First-principles data

Formula; Space group; Theory; avg. Bader vol. (Sc) [Å3]; avg. Bader vol. (Ni) [Å3]; avg. Bader vol. (Sn) [Å3]
ScNi2Sn; No. 194; r2SCAN; 10.8; 15.8; 20.6